First-principles data

1. cadmium aluminum oxide (CdAl$_{4}$O$_{7}$) (space group C2/c): DFT (r2SCAN) r2SCAN electronic dielectric constant 2.85
2. CdZnTeS (space group R3m): HSE06 with spin-orbit coupling E$_{g}$,dir − E$_{g}$ (HSE06+SOC) 0.00 eV, decrease in the HSE06 bandgap on including SOC 0.28 eV
3. Sr5Cr5O14 (space group R-3m): DFT (r2SCAN) calculated density 5.09 g/cm³, energy relative to competing phases 9 meV/atom, cohesion energy 5.46 eV per atom, density of states at the Fermi level 0.41 per eV per atom
4. Ni-Pd compound Ni$_{2}$Pd$_{3}$ (space group C2/c): DFT (PBEsol) average phonon-limited current spin polarization 77 %, largest phonon-limited transport spin polarisation along any direction 82 %, unsigned mean current spin polarisation with phonon scattering alone 77 %, intrinsic (phonon-limited) resistivity along the easy transport direction at 300 K 2.63 micro-ohm cm
5. LaInO3 (space group P63cm): Boltzmann equation in r²SCAN proportion of κ$_{L}$ due to wave-like phonon tunnelling at 300 K (Boltzmann equation, r2SCAN) 4.83 %, anisotropy factor κ$_{lat}$(max)/κ$_{lat}$(min) at T = 300 K from the BTE with the r2SCAN meta-GGA 1.11, lowest principal lattice thermal conductivity at 300 K from the phonon Boltzmann equation with r2SCAN force constants 11.69 W/m-K, mean phonon Γ/ω at 300 K (r2SCAN BTE) 2.50 %, orientation-averaged phonon thermal conductivity at 300 K from r²SCAN Boltzmann transport calculations 12.13 W/m-K
6. CoGa2O4 (space group Fd-3m), temperature: 300, mass of: Ga, mass: 52.0: Boltzmann equation in r²SCAN+U, with Ga's mass set to 52 (remark: without scattering by spins) r2SCAN+U phonon thermal conductivity in the b direction at 300 K from the Boltzmann transport equation with one element's atomic mass changed 24.67 W/m-K, lattice thermal conductivity along the c axis at 300 K (BTE, r2SCAN+U, one element's mass altered) 24.67 W/m-K
7. silver magnesium indium selenide (AgMg$_{2}$InSe$_{4}$) (space group Pmn2$_{1}$): DFT (r2SCAN) calculated energy band gap 1.8 eV
8. silver zinc aluminum selenide (AgZn$_{2}$AlSe$_{4}$) (space group I$\bar{4}$): hybrid DFT (HSE06) calculated E$_{g}$^dir 2.05 eV, bandgap calculated with spin–orbit coupling (SOC) 1.95 eV, calculated density 5.04 g/cm³, energy relative to competing phases 20 meV/atom